## CuGaCl4 (space group Pna2_1)
r2SCAN shifted to the HSE06 gap results
refractive index at 589 nm (along a): 1.79
refractive index at 589 nm (along b): 1.77
refractive index at 589 nm (along c): 1.80

## Cu2Ti3W(PO4)6 (space group P1)
r2SCAN+U shifted to the HSE06 gap results
refractive index at 589 nm (at 17° from b): 1.85
refractive index at 589 nm (at 13° from a): 1.91
refractive index at 589 nm (nearly perpendicular to the ab plane): 2.08

## CaCoF4 (space group I4_1/a)
r2SCAN+U shifted to the HSE06 gap results
refractive index at 589 nm (across c): 1.52
refractive index at 589 nm (along c): 1.51

## C10H10N4O (space group P-1)
r2SCAN+rVV10 shifted to the HSE06 gap results
refractive index at 589 nm (at 19° from a): 1.54
refractive index at 589 nm (at 36° from b): 1.99
refractive index at 589 nm (at 56° from b): 2.21

## Bi2MgMnO6 (space group R3)
r2SCAN+U shifted to the HSE06 gap results
refractive index at 589 nm (across c): 2.63
refractive index at 589 nm (along c): 2.55

## MnSnF4 (space group I4_1md)
r2SCAN+U shifted to the HSE06 gap results
refractive index at 589 nm (across c): 1.76
refractive index at 589 nm (along c): 1.77

## PbCo(SO4)2 (space group C2/m)
r2SCAN+U shifted to the HSE06 gap results
refractive index at 589 nm (along a): 1.75
refractive index at 589 nm (along b): 1.76
refractive index at 589 nm (perpendicular to the ab plane): 1.80

## KSbBr4 (space group C2/c)
r2SCAN+rVV10 shifted to the HSE06 gap results
refractive index at 589 nm (at 5° from a): 2.14
refractive index at 589 nm (along b): 2.16
refractive index at 589 nm (nearly perpendicular to the ab plane): 2.19

## Bi2O3 (bismuth oxide) (space group P1)
r2SCAN shifted to the HSE06 gap+SOC results
refractive index at 589 nm (at 40° from c): 2.58
refractive index at 589 nm (at 17° from a): 2.72
refractive index at 589 nm (at 51° from c): 2.74

## C17H15BrO4 (space group P-1)
r2SCAN+rVV10 shifted to the HSE06 gap results
refractive index at 589 nm (at 15° from a): 1.65
refractive index at 589 nm (at 17° from c): 1.71
refractive index at 589 nm (nearly perpendicular to the ac plane): 1.95

## Tl2MnBr5 (space group Cm)
r2SCAN+U+rVV10 shifted to the HSE06 gap results
refractive index at 589 nm (along b): 1.54
refractive index at 589 nm (along c): 1.68
refractive index at 589 nm (perpendicular to the bc plane): 1.88

## Bi2MgTiO6 (bismuth magnesium titanate) (space group P2_1/c)
r2SCAN shifted to the HSE06 gap results
refractive index at 589 nm (along b): 2.56
refractive index at 589 nm (nearly perpendicular to the ab plane): 2.58
refractive index at 589 nm (at 3° from a): 2.62

## CaAsO3 (space group P-1)
r2SCAN shifted to the HSE06 gap results
refractive index at 589 nm (at 38° from a): 1.78
refractive index at 589 nm (at 25° from b): 1.82
refractive index at 589 nm (at 54° from a): 1.83

## S2I2O11 (iodyl disulfate) (space group Pna2_1)
r2SCAN+rVV10 shifted to the HSE06 gap results
refractive index at 589 nm (along a): 2.00
refractive index at 589 nm (along b): 1.90
refractive index at 589 nm (along c): 1.93

## Ca4Sb2S (space group I-42d)
r2SCAN+rVV10 shifted to the HSE06 gap results
refractive index at 589 nm (across c): 3.53
refractive index at 589 nm (along c): 3.79

## KNOF2 (space group Pnma)
r2SCAN shifted to the HSE06 gap results
refractive index at 589 nm (along a): 1.53
refractive index at 589 nm (along b): 1.67
refractive index at 589 nm (along c): 1.66

## NdPS4 (space group I4_1/acd)
r2SCAN shifted to the HSE06 gap results
refractive index at 589 nm (across c): 2.42
refractive index at 589 nm (along c): 2.46

## δ-cesium lead iodide
r2SCAN+rVV10 shifted to the HSE06 gap results
refractive index at 589 nm (along a): 2.30
refractive index at 589 nm (along b): 2.37
refractive index at 589 nm (along c): 2.32
expt.: CsPbI3 (phase not stated): refractive index 2.46 (at 435 nm)

## TeS2 (space group Pbcn)
r2SCAN+rVV10 shifted to the HSE06 gap results
refractive index at 589 nm (along a): 3.46
refractive index at 589 nm (along b): 2.82
refractive index at 589 nm (along c): 4.34

## CaTi(PO4)2 (space group C2/m)
r2SCAN shifted to the HSE06 gap results
refractive index at 589 nm (along b): 1.82
refractive index at 589 nm (at 22° from c): 1.83
refractive index at 589 nm (at 23° from a): 1.90

## La3ZnAlS7 (space group P6_3)
r2SCAN shifted to the HSE06 gap results
refractive index at 589 nm (across c): 2.61
refractive index at 589 nm (along c): 2.49

## double perovskite LiSr2ReO6 (space group I4/m)
r2SCAN shifted to the HSE06 gap results
refractive index at 589 nm (across c): 2.34
refractive index at 589 nm (along c): 2.33

## C17H18N2OS (space group P-1)
r2SCAN+rVV10 shifted to the HSE06 gap results
refractive index at 589 nm (at 49° from c): 1.68
refractive index at 589 nm (at 38° from b): 1.85
refractive index at 589 nm (at 44° from a): 1.92

## LiCa2FeN2 (space group P4_2/mnm)
r2SCAN shifted to the HSE06 gap results
refractive index at 589 nm (across c): 3.44
refractive index at 589 nm (along c): 3.05

## MgV2(PO4)2(OH)2 (space group P-1)
r2SCAN+U shifted to the HSE06 gap results
refractive index at 589 nm (at 48° from c): 1.70
refractive index at 589 nm (at 23° from a): 1.76
refractive index at 589 nm (at 15° from b): 1.80

## RbPbPS4 (space group P2_12_12_1)
r2SCAN+rVV10 shifted to the HSE06 gap results
refractive index at 589 nm (along a): 2.49
refractive index at 589 nm (along b): 2.43
refractive index at 589 nm (along c): 2.36

## PrDyS3 (space group Pnma)
r2SCAN shifted to the HSE06 gap results
refractive index at 589 nm (along a): 2.81
refractive index at 589 nm (along b): 2.86
refractive index at 589 nm (along c): 2.85

## RbK2NaH4 (space group Cmcm)
r2SCAN shifted to the HSE06 gap results
refractive index at 589 nm (along a): 1.62
refractive index at 589 nm (along b): 1.63
refractive index at 589 nm (along c): 1.63

## Ra3Cu2H8 (space group R-3m)
r2SCAN shifted to the HSE06 gap results
refractive index at 589 nm (across c): 2.39
refractive index at 589 nm (along c): 2.41

## CsK2B4PO10 (space group P-1)
r2SCAN shifted to the HSE06 gap results
refractive index at 589 nm (at 20° from c): 1.54
refractive index at 589 nm (at 24° from b): 1.58
refractive index at 589 nm (nearly perpendicular to the bc plane): 1.58

## CdMoO2(PO4) (space group P2_1/c)
r2SCAN+U shifted to the HSE06 gap results
refractive index at 589 nm (at 21° from c): 1.97
refractive index at 589 nm (at 40° from a): 2.02
refractive index at 589 nm (along b): 2.05

## SrAl2TeO6 (space group C2/c)
r2SCAN shifted to the HSE06 gap results
refractive index at 589 nm (along b): 1.79
refractive index at 589 nm (at 20° from a): 1.81
refractive index at 589 nm (at 36° from c): 1.89